We ran HSE06 on Mn at the Rh position (Mn_Rh) in KRhSe2 (space group R3m, No. 160) (Mn doping level: 25%) and found that its theoretical maximum bandgap in the neighbourhood of the Fermi energy is 0.619 eV, its theoretical ε(lowest unoccupied) − ε(highest occupied) is 0.000 eV, its net spin magnetic moment per cell is 4 μB and its largest on-site spin moment is 4.234 μB.
When Ti at the Pb position (Ti_Pb) in rock-salt PbTe (space group Fm-3m, No. 225) (substitution level 1/16) is calculated with GGA-PBEsol, the energy of substitution is 0.69 eV.
When Cu at the Ta position (Cu_Ta) in C15 TaCr2 (substitution level 1/8) is calculated with HSE06, the electronic density of states near the Fermi level (within about 0.4 eV) is 0.483 states/eV per atom.
When Pb substituting for In (14-fold site) in ZrTiPd2Cu2In2 (space group P-4m2) (1 in 8) is calculated with r²SCAN, the electronic density of states near the Fermi level (within about 0.4 eV) is 0.395 states/eV per atom.
We ran HSE06 on Sc2AsTe (space group C2/m, No. 12) and found that its electronic density of states near the Fermi level (within about 0.4 eV) is 0.367 states/eV per atom.
We ran r²SCAN on Ga at the Sn position (Ga_Sn) in Ba3LaSn2O9 (space group P-3m1, No. 164) (substitution level 1/4) and found that its electronic density of states near the Fermi level (within about 0.4 eV) is 0.732 states/eV per atom.
We ran HSEsol on Ni3PdAu3In2 (space group Cm) and found that its cell volume per atom is 14.9 Å³/atom.
When A15 W3Si is calculated with r2SCAN-L, the cell volume per atom is 15.0 Å³/atom.
When the YNiSn (10-10) surface (space group P-62m, No. 189) (18.7 Å thick film) is calculated with r2SCAN+rVV10 (remark: doubtful: it includes the strain energy of another functional's geometry), the E_surf is 1.68 J/m².
When Pb at the Ga position (Pb_Ga) (site 2 of 3) in Ba2Pt3PdGa4 (space group C222, No. 21) (substitution level 1/12) is calculated with r²SCAN, the electronic density of states near the Fermi level (within about 0.4 eV) is 0.488 states/eV per atom.
When NiAgCu2 (space group P4/mmm, No. 123) is calculated with r²SCAN, the electronic density of states near the Fermi level (within about 0.4 eV) is 0.628 states/eV per atom.
When the La2IrAg (11-20) surface (space group R-3m, No. 166) (6.3 Å thick film) is calculated with r²SCAN, the avg. NN distance rNN is 2.896 Å, the film thickness (nucleus to nucleus) is 4.538 Å and the minimum nearest-neighbour distance is 2.739 Å.
We ran r2SCAN+rVV10 on W substituting for Ni in Ni2SiO4 (space group Fd-3m) (12.5% W) and found that its theoretical maximum bandgap in the neighbourhood of the Fermi energy is 0.825 eV and its theoretical ε(lowest unoccupied) − ε(highest occupied) is 0.000 eV.
We ran r2SCAN+D3(BJ)-ATM+SOC on Re2SSe3 (space group P-1) and found that its conduction-band effective mass is 0.81 m_e.
We ran r²SCAN on C at the N position (C_N) (site 4 of 8) in ordered CrHf0.5Zr0.5N2 (space group R3m, No. 160) (C doping level: 4.17%) and found that its electronic density of states near the Fermi level (within about 0.4 eV) is 0.243 states/eV per atom, its spin polarization ratio near the Fermi energy is -21.55 %, its net spin magnetic moment per cell is 28.18 μB and its largest on-site spin moment is 2.728 μB.
When Ni at the Co position (Ni_Co) (site 3 of 3) in Fe2Co3Pd (space group P3m1, No. 156) (Ni doping level: 8.33%) is calculated with PBEsol+DMFT, the highest long-lived on-site d-electron moment in the paramagnetic (PM) phase is 2.154 μB and the largest instantaneous d-shell magnetic moment is 2.568 μB.
We ran r2SCAN+rVV10 on PdRh2Se4 (space group Fd-3m, No. 227) and found that its ΔEf is -0.47 eV per atom.
When MgScHf (space group P4/nmm) is calculated with GGA-PBEsol, the lowest optical phonon frequency at Γ (imaginary shown as negative) is 64.65 1/cm.
We ran PET-OMat-S (machine-learned potential) on HfSb2 (space group I4/mcm, No. 140) and found that its second-order elastic constant C11 is 167.1 GPa, its second-order elastic constant C12 is 64.75 GPa, its second-order elastic constant C13 is 73.46 GPa, its second-order elastic constant C33 is 150.5 GPa and its second-order elastic constant C44 is -16.90 GPa.
We ran PBEsol+DMFT on the Zr3PtPd2Zn3 (10-10) surface (space group P-62m, No. 189) (6.2 Å thick film) and found that its highest long-lived on-site d-electron moment in the paramagnetic (PM) phase is 0.017 μB, its largest instantaneous d-shell magnetic moment is 0.750 μB and its mass enhancement factor is 1.003.
We ran HSE06 on CoPtCu2 (space group P4mm, No. 99) and found that its magnetic moment is 0.58 μ_B/atom.
When the Pt2Ga2Al (0001) surface (space group P-3m1, No. 164) (10.3 Å thick film) is calculated with MS-PBEl, the electronic density of states near the Fermi level (within about 0.2 eV) is 0.208 states/eV per atom.
When Lu at the Pt position (Lu_Pt) in pyrite-type PtN2 (substitution level 1/8) is calculated with BEEF-vdW (remark: doubtful: it includes the strain energy of another functional's geometry), the energy of substitution is -2.41 eV.
We ran rev-vdW-DF2 on the VMo2 (001) surface (space group I4/mmm, No. 139) (4.6 Å thick film) (remark: doubtful: it includes the strain energy of another functional's geometry) and found that its E_surf is 3.72 J/m².
When the K2NaCrH6 (110) surface (space group Fm-3m, No. 225) (11.4 Å thick film) is calculated with HSE06, the largest on-site spin moment is 3.026 μB.
When the Mg4RhAu2Ag (11-20) surface (space group R-3m, No. 166) (11.3 Å thick film) is calculated with LDA, the electronic density of states near the Fermi level (within about 0.2 eV) is 0.371 states/eV per atom.
When the (100) surface of tetragonal YOCl (space group P4/nmm) (5.8 Å film) is calculated with r²SCAN, the E_surf is 0.97 J/m².
When Ga substituting for Mg in MgHgSe2 (space group I-42d) (1 in 10) is calculated with r²SCAN, the energy of substitution is 2.10 eV.
When ordered Cd0.5Hg0.5S0.25Te0.75 (space group Cm, No. 8) is calculated with r²SCAN, the lattice parameter a is 14.99 Å, the unit-cell parameter b is 4.537 Å, the cell parameter along the c axis is 7.842 Å and the cell angle beta (conventional cell) is 100.3 deg.
When Cd at the Sc position (Cd_Sc) in orthorhombic LaScO3 (substitution level 1/8) is calculated with GGA-PBEsol, the net spin magnetic moment per cell is 1 μB and the largest on-site spin moment is 0.145 μB.
Experiment gives KHO (P21/m) a formation enthalpy of -424.8 kJ/mol (298 K). When KHO (space group P21/c, No. 14) is calculated with HSE06, the ΔEf is -1.35 eV per atom.
When MoCu5 (space group R32, No. 155) is calculated with HSE06 (remark: doubtful), the cell volume per atom is 12.9 Å³/atom.